First-principles data

formula & symmetry & functional & formation energy per atom [eV atom⁻¹] \\
\hline
cubic HfTc2Sb & Fm-3m, no. 225 & r²SCAN+rVV10 & -0.38 \\
MgS2O7 & P21 & DFT (r2SCAN) & -1.79 \\